Simulation summary

We ran PBEsol on Si: silicon with 1 Al and 1 F added, in charge state +1, structure 38318f and found that its total energy change from the initial state is -0.49 eV.